First-principles data

HISS gives Y8Sb3Te4S (R-3m) a DOS near E_F (about ±0.4 eV) of 0.355 states/eV per atom. PBEsol gives Au on the Pt site (Au_Pt) (site 2 of 4) in MnFe₃Pt₄Ni₈ (Pmm2, No. 25) (x_Au = 25%) a lattice constant a of 3.650 Å, a lattice parameter b of 3.632 Å, a cell parameter along the c axis of 14.63 Å, a mean distance between the dopant and its 12 nearest neighbours of 2.637 Å and a relative change in mean atomic volume of 0.887 %. PBEsol predicts that Ga on the Al site (Ga_Al) in CaCu₂AlS₄ (I4̄2m, No. 121) (1 in every 4 substituted) has a DOS near E_F (about ±0.4 eV) of 0.326 states/eV per atom. HSE06 predicts that a neutral Sb-on-As antisite defect (Sb_As) (next to 4 Al) in GaAl₃As₂Sb₂ (R3m, No. 160) (32-atom simulation cell) has a calculated width of the largest electronic gap close to E_F of 0.564 eV and a calculated energy gap between occupied and unoccupied states of 0.564 eV. HSE06 gives Ag₂Te₂S (C2/m, No. 12) a DOS near E_F (about ±0.4 eV) of 0.340 states/eV per atom. HSE06 predicts that a neutral Ni-on-In antisite defect (Ni_In) in NiAu₂In (P4/mmm, No. 123) (32-atom simulation cell) has a DOS near E_F (about ±0.4 eV) of 0.347 states/eV per atom. HSEsol predicts that the (1 1 0) MnFePtNi₃ surface (P4mm, No. 99) (film thickness 3.7 Å) has a calculated VBM–CBM gap of 0.00 eV. PBEsol predicts that F on the O site (F_O) in Na₂LaO₆I (R3̄, No. 148) (1 in every 18 substituted) has a ΔE_sub of -1.04 eV. HSE06 gives the (1 0 0) LaScTiIr₂ surface (I4̄m2, No. 119) (film thickness 4.3 Å) (remark: doubtful: it includes the strain energy of another functional's geometry) a specific surface energy of 1.33 J m⁻². HSEsol gives Ag on the Ti site (Ag_Ti) in Ti₂In₅ (P4/mbm, No. 127) (1 in every 8 substituted) a DOS near E_F (about ±0.4 eV) of 0.480 states/eV per atom. HSE06 predicts that the (1 1 0) CaLaAuZn surface (F4̄3m, No. 216) (film thickness 7.7 Å) has a calculated VBM–CBM gap of 0.00 eV. r2SCAN+D4 gives the (1 1 0) BaAgInP₂ surface (C2/m, No. 12) (film thickness 8.1 Å) a calculated minimum direct energy gap of 1.082 eV. r2SCAN gives the (100) surface of BaPt4Si4 (I4/m) (8.4 Å film) an average nearest-neighbor distance of 2.460 Å, a slab thickness between the outermost nuclei of 6.987 Å and a smallest interatomic separation of 2.335 Å. PBEsol gives AgAlSnTe₄ (I4̄, No. 82) a lattice constant a of 6.176 Å and a cell parameter along the c axis of 11.79 Å. PBEsol gives a neutral C-site vacancy (V_C) in TiCrAlC (P6̄m2, No. 187) (32-atom supercell, referenced to the pure elements) (remark: doubtful: the cells may be in different spin or electronic states, so their differences needn't come from the stated change) a ΔE_f of 2.46 eV. optB88-vdW predicts that neutral H at an interstitial site (Hᵢ) in Ca₄HfNb₃N₈ (R3̄m, No. 166) (32-atom supercell, referenced to the pure elements) (remark: doubtful: it includes the strain energy of another functional's geometry) has a ΔE_f of 1.22 eV. MACE-MPA-0 (machine-learned potential) predicts that MgFe6Ge4 (R-3m) has a mean atomic volume of 13.3 A^3/atom. PET-OMAD-S (machine-learned potential) predicts that a neutral Sn-site vacancy (V_Sn) (site 5 of 6) in Sn₃Ge₃Si (Cm, No. 8) (42-atom supercell, referenced to the pure elements) has a ΔE_f of 1.24 eV. DD-r2SCANH gives a neutral O interstitial in K2Cd2STe2 (C2/m) (28-atom cell) a calculated width of the largest electronic gap close to E_F of 2.732 eV and a calculated energy gap between occupied and unoccupied states of 2.732 eV. r2SCAN predicts that the (1 1 0) MgNbPt₂ surface (P4/mmm, No. 123) (film thickness 6.1 Å) has a DOS near E_F (about ±0.2 eV) of 0.529 states/eV per atom. r2SCAN gives Ge on the Si site (Ge_Si) in pentacopper silicide (Cu₅Si) (Cm, No. 8) (1 in every 6 substituted) a DOS near E_F (about ±0.4 eV) of 0.281 states/eV per atom. PBEsol predicts that the (112̄0) In₅Te₂SeS₂ surface (R3̄m, No. 166) (film thickness 4.1 Å) has a work function of 4.78 eV. HSE06 predicts that HgIn₂PbCl₄ (C2/m, No. 12) has a smallest interatomic separation of 2.904 Å. HSE06 predicts that the (100) surface of TiMoCu (P4/nmm) (7.8 Å film) has a work function of 3.53 eV. HSE06 predicts that W₂SSe₃ (Imm2, No. 44) has a calculated width of the largest electronic gap close to E_F of 1.476 eV and a calculated energy gap between occupied and unoccupied states of 1.476 eV. PET-MAD-S 1.6 (machine-learned potential) gives Sr2Hg3Al (P-6m2) a G_VRH of 18.60 GPa, a Hill Young's modulus E_H of 47.57 GPa, an elastic stiffness constant C11 of 82.38 GPa, an elastic stiffness constant C12 of 36.69 GPa, an elastic stiffness constant C13 of 23.54 GPa and an elastic stiffness constant C33 of 33.23 GPa. r2SCAN predicts that the (1 1 0) Ti₃Mo₂Co surface (P4/mmm, No. 123) (film thickness 8.7 Å) (remark: doubtful) has a net magnetization of 0.13 Bohr magnetons per atom. r2SCAN predicts that the (010) surface of InAlPAs (Pmm2) (10.2 Å film) has an E_vac − E_VBM of 5.34 eV. r2SCAN gives Ba₃CaZn₄Sn₄ (C2/m, No. 12) a DOS near E_F (about ±0.4 eV) of 0.260 states/eV per atom. r2SCAN gives HfTa₄Ti₃Si₄ (Amm2, No. 38) a bulk modulus of 186 GPa. r2SCAN gives YZr3Al8 (P3m1) a formation enthalpy of -0.59 eV per atom. PBEsol gives the (11-20) surface of BaV2F6 (P-31m) (11.0 Å film) (remark: not the ground state) a specific surface energy of 0.62 J m⁻².